Simulation summary

compound & symmetry & case & theory & lowest optical phonon at the zone centre (negative if imaginary) [cm⁻¹] \\
\hline
AuCu3 & Pmmm & - & PET-OMat-S (machine-learned potential) & 89.52 \\
monoclinic CuSn$_{2}$GaO$_{4}$ & #12 & under uniaxial strain of +1% in the [001] direction & DFT-PBEsol & 81.17 \\
NaCl-type CdS & - & (110) in-plane biaxial strain of +1% & DFT (r2SCAN) & 117.3 \\
Mg2Cd2SSe3 & P3m1 & - & hybrid DFT (HSE06) & 33.47 \\